{"formula": "Mn4Fe2Si3Ge3", "sg": "Imm2, orthorhombic", "xc": "DFT-HSE06", "remark": "doubtful", "energy of mixing from Mn2FeGe3 and Mn2FeSi3 in the Cmmm structure [meV/atom]": 31.80}